Simulation summary

When AgGaGeS4 [I-4] is calculated with HSE06, the E_f is -0.54 eV atom⁻¹.
When Se₅TeZr₃ [P31m] (same cell size and shape as Ti₃TeSe₅) is calculated with HSE12s, the calculated band gap is 0.00 eV.
We ran PBEsol+SOC on CePdAs [P63/mmc] and found that its calculated band gap is 0.00 eV.
When Ga6Se5S [P3m1] (+1.6% uniaxial strain along [1-100]) is calculated with r2SCAN+D3(BJ), the min. optical phonon freq. at Γ (imag. as negative) is 15.32 cm^-1.